Calculated properties

According to r2SCAN, the (F(O)–V(Si)) defect complex in zircon (ZrSiO₄) (in the q = -3 charge state) (remark: such values missed their lab check) has an O 1s binding energy shift relative to defect-free bulk in the initial-state approximation (single atom 3.5 Å from the defect centre) of -0.86 eV, a mean initial-state O 1s binding energy shift of 2 atoms at 3.7 Å from the defect centre, relative to the pristine crystal of -0.62 eV and an O 1s binding energy shift relative to defect-free bulk in the initial-state approximation (single atom 4.6 Å from the defect centre) of -1.21 eV.

According to r2SCAN, the (C(O)–Liᵢ) defect complex in beta-Ga₂O₃ (q = +1, 3-fold coordinated O site, host O–Ga bond lengths 1.84–1.94 Å) (remark: such values missed their lab check) has an O 1s binding energy shift relative to defect-free bulk in the initial-state approximation (single atom 4.1 Å from the defect centre) of -0.05 eV and an O 1s binding energy shift relative to defect-free bulk in the initial-state approximation (single atom 4.5 Å from the defect centre) of 0.53 eV.

According to r2SCAN, Au(Zr) in m-ZrO₂ (in the q = -1 charge state) (remark: such values missed their lab check) has an initial-state O 1s core-level binding-energy shift relative to the perfect crystal, averaged over 2 atoms 2.0 Å from the defect center (3rd highest value among 3 site types at that distance) of 0.48 eV, an O 1s BE shift vs. defect-free bulk in the initial-state approximation (single atom 2.0 Å from the defect centre, 2nd highest in value of 3 environments at this distance) of 0.55 eV, an O 1s binding energy shift from the defect-free crystal in the initial-state approximation, for one atom 2.0 Å from the defect centre (highest value of 3 site types at this distance) of 0.73 eV, an O 1s binding energy shift relative to defect-free bulk in the initial-state approximation (single atom 2.9 Å from the defect centre) of -0.72 eV, an O 1s E_B(defective) − E_B(pristine), initial state only, single atom, 3rd highest value of 3 kinds of site at 3.0 Å from the defect centre of -0.84 eV and an O 1s BE shift vs. defect-free bulk in the initial-state approximation (single atom 3.0 Å from the defect centre, 2nd highest in value of 3 environments at this distance) of -0.64 eV.

At the r2SCAN level, Si on Hf's site next to Si on Hf's site in monoclinic HfO2 (P21/c) (charge -2) (remark: such values missed their lab check) shows an O 1s binding energy shift relative to defect-free bulk in the initial-state approximation (single atom 3.2 Å from the defect centre) of -0.87 eV, an O 1s binding energy shift relative to defect-free bulk in the initial-state approximation (single atom 3.4 Å from the defect centre) of -1.04 eV, an O 1s binding energy shift relative to defect-free bulk in the initial-state approximation (single atom 3.5 Å from the defect centre) of 0.35 eV, an O 1s binding energy shift relative to defect-free bulk in the initial-state approximation (single atom 3.6 Å from the defect centre) of -1.15 eV, an O 1s binding energy shift relative to defect-free bulk in the initial-state approximation (single atom 3.7 Å from the defect centre) of -0.14 eV and an O 1s binding energy shift relative to defect-free bulk in the initial-state approximation (single atom 4.3 Å from the defect centre) of -0.97 eV.

According to r2SCAN, Hf(Y) in cubic Y₂O₃ (Ia3̄, No. 206) (q = -1, 6-fold coordinated Y site, host Y–O bond lengths 2.25–2.33 Å) (remark: such values missed their lab check) has an O 1s binding energy shift relative to defect-free bulk in the initial-state approximation (single atom 4.3 Å from the defect centre) of -0.43 eV and an O 1s binding energy shift relative to defect-free bulk in the initial-state approximation (single atom 5.4 Å from the defect centre) of -0.39 eV.

At the r2SCAN level, the (F(O)–F(O)) defect complex in alpha-quartz GeO₂ (in the q = 0 charge state) (remark: such values missed their lab check) shows an O 1s binding energy shift relative to defect-free bulk in the initial-state approximation (single atom 3.7 Å from the defect centre) of -0.27 eV, a Ge 2p binding energy shift relative to defect-free bulk in the initial-state approximation (single atom 3.8 Å from the defect centre) of 0.48 eV, an initial-state O 1s ΔBE referenced to the defect-free host (1 atom, distance to defect center 3.9 Å, algebraic minimum over 2 nonequivalent sites at that distance) of -0.20 eV, an initial-state O 1s core-level shift (CLS, binding-energy scale) from pristine bulk for one atom in the shell 3.9 Å from the defect center, higher in value of the shell's 2 site classes of 0.23 eV, a Ge 2p binding energy shift relative to defect-free bulk in the initial-state approximation (single atom 4.0 Å from the defect centre) of -0.07 eV and an O 1s binding energy shift relative to defect-free bulk in the initial-state approximation (single atom 4.0 Å from the defect centre) of -0.19 eV.

At the r2SCAN level, the (Al(La)–F(O)) defect complex in hexagonal La₂O₃ (P3̄m1, No. 164) (charge state +1, at the O site with 6 La neighbors at 2.73 Å) (remark: such values missed their lab check) shows a mean initial-state O 1s binding energy shift of 2 atoms at 1.8 Å from the defect centre, relative to the pristine crystal of 0.20 eV, an O 1s binding energy shift relative to defect-free bulk in the initial-state approximation (single atom 3.2 Å from the defect centre) of 0.19 eV, an O 1s binding energy shift relative to defect-free bulk in the initial-state approximation (single atom 3.3 Å from the defect centre) of 0.30 eV, an O 1s binding energy shift relative to defect-free bulk in the initial-state approximation (single atom 3.4 Å from the defect centre) of 0.14 eV, an O 1s binding energy shift relative to defect-free bulk in the initial-state approximation (single atom 3.5 Å from the defect centre) of 0.09 eV and a mean initial-state O 1s binding energy shift of 2 atoms at 3.6 Å from the defect centre, relative to the pristine crystal of -0.22 eV.

At the r2SCAN level, the (F(O)–Y(Hf)) defect complex in hafnon (HfSiO₄) (in the q = 0 charge state) (remark: such values missed their lab check) shows an average initial-state O 1s core-level shift (CLS, binding-energy scale) from pristine bulk for 2 atoms in the shell 3.5 Å from the defect center, lower in value of the shell's 2 environments of 0.34 eV and an initial-state O 1s core-level shift (CLS, binding-energy scale) from pristine bulk for one atom in the shell 3.5 Å from the defect center, higher in value of the shell's 2 site classes of 0.44 eV.

At the r2SCAN level, the (Y(Sn)–V(Sn)) defect complex in tetragonal SnO (in the q = -1 charge state) (remark: such values missed their lab check) shows an O 1s binding energy shift relative to defect-free bulk in the initial-state approximation (single atom 0.7 Å from the defect centre) of -0.90 eV, an O 1s binding energy shift relative to defect-free bulk in the initial-state approximation (single atom 2.7 Å from the defect centre) of -0.80 eV, an O 1s binding energy shift relative to defect-free bulk in the initial-state approximation (single atom 3.2 Å from the defect centre) of -0.43 eV, an O 1s binding energy shift relative to defect-free bulk in the initial-state approximation (single atom 3.3 Å from the defect centre) of -0.30 eV, an initial-state O 1s ΔBE referenced to the defect-free host (1 atom, distance to defect center 3.4 Å, algebraic minimum over 2 nonequivalent sites at that distance) of -0.29 eV and an initial-state O 1s core-level shift (CLS, binding-energy scale) from pristine bulk for one atom in the shell 3.4 Å from the defect center, higher in value of the shell's 2 site classes of -0.17 eV.

According to r2SCAN, Au on Ti's site in rutile TiO2 (P42/mnm) (charge -3) (remark: such values missed their lab check) has a mean initial-state O 1s binding energy shift of 2 atoms at 2.1 Å from the defect centre, relative to the pristine crystal of 0.38 eV, a mean initial-state O 1s binding energy shift of 4 atoms at 2.3 Å from the defect centre, relative to the pristine crystal of -0.07 eV and a mean initial-state O 1s binding energy shift of 4 atoms at 3.5 Å from the defect centre, relative to the pristine crystal of 0.02 eV.

At the r2SCAN level, the (Ca(Al)–Ga(Al)) defect complex in α-Al₂O₃ (R3̄c, No. 167) (in the q = -1 charge state) (remark: such values missed their lab check) shows an O 1s binding energy shift relative to defect-free bulk in the initial-state approximation (single atom 3.0 Å from the defect centre) of -0.65 eV, an O 1s binding energy shift relative to defect-free bulk in the initial-state approximation (single atom 3.1 Å from the defect centre) of -1.01 eV, an O 1s binding energy shift relative to defect-free bulk in the initial-state approximation (single atom 3.2 Å from the defect centre) of -0.09 eV, an O 1s binding energy shift relative to defect-free bulk in the initial-state approximation (single atom 3.4 Å from the defect centre) of -1.16 eV and an O 1s binding energy shift relative to defect-free bulk in the initial-state approximation (single atom 4.9 Å from the defect centre) of -0.61 eV.

According to r2SCAN, Ta(Ti) in tetragonal SrTiO₃ (in the q = +1 charge state) (remark: such values missed their lab check) has a mean initial-state O 1s binding energy shift of 6 atoms at 2.0 Å from the defect centre, relative to the pristine crystal of 0.23 eV and a mean initial-state O 1s binding energy shift of 2 atoms at 4.3 Å from the defect centre, relative to the pristine crystal of 0.06 eV.

At the r2SCAN level, the (Ta(Hf)–Hᵢ) defect complex in ordered Hf₀.₅Zr₀.₅O₂ (Pc, No. 7) (-2 charge state, polar o-phase, Hf and Zr ordered on alternate (001) planes) (remark: such values missed their lab check) shows an O 1s BE(defective) − BE(pristine), initial state only, 2-atom mean for the higher-valued of 2 kinds of site at 3.0 Å from the defect centre of -0.19 eV, an O 1s binding energy shift relative to defect-free bulk in the initial-state approximation (single atom 3.1 Å from the defect centre) of -0.14 eV, an O 1s binding energy shift relative to defect-free bulk in the initial-state approximation (single atom 3.2 Å from the defect centre) of -0.38 eV, an O 1s binding energy shift relative to defect-free bulk in the initial-state approximation (single atom 3.5 Å from the defect centre) of -0.28 eV, an O 1s binding energy shift relative to defect-free bulk in the initial-state approximation (single atom 3.7 Å from the defect centre) of -0.74 eV and an O 1s binding energy shift relative to defect-free bulk in the initial-state approximation (single atom 4.3 Å from the defect centre) of -0.43 eV.

At the r2SCAN level, the (V(O)–V(O)) defect complex in rhombohedral LaAlO₃ (R3̄c, No. 167) (in the q = +2 charge state) (remark: such values missed their lab check) shows a mean initial-state O 1s binding energy shift of 2 atoms at 3.9 Å from the defect centre, relative to the pristine crystal of 0.44 eV.

At the r2SCAN level, the (B(Si)–Kᵢ) defect complex in α-quartz SiO₂ (in the q = 0 charge state) (remark: such values missed their lab check) shows an initial-state O 1s ΔBE referenced to the defect-free host (1 atom, distance to defect center 1.5 Å, algebraic minimum over 2 nonequivalent sites at that distance) of -0.95 eV, an initial-state O 1s core-level shift (CLS, binding-energy scale) from pristine bulk for one atom in the shell 1.5 Å from the defect center, higher in value of the shell's 2 site classes of -0.80 eV, an O 1s binding energy shift relative to defect-free bulk in the initial-state approximation (single atom 2.0 Å from the defect centre) of -0.96 eV, a Si 2p binding energy shift relative to defect-free bulk in the initial-state approximation (single atom 2.7 Å from the defect centre) of -0.03 eV, an O 1s binding energy shift relative to defect-free bulk in the initial-state approximation (single atom 2.8 Å from the defect centre) of -1.13 eV and a Si 2p binding energy shift relative to defect-free bulk in the initial-state approximation (single atom 3.0 Å from the defect centre) of -0.32 eV.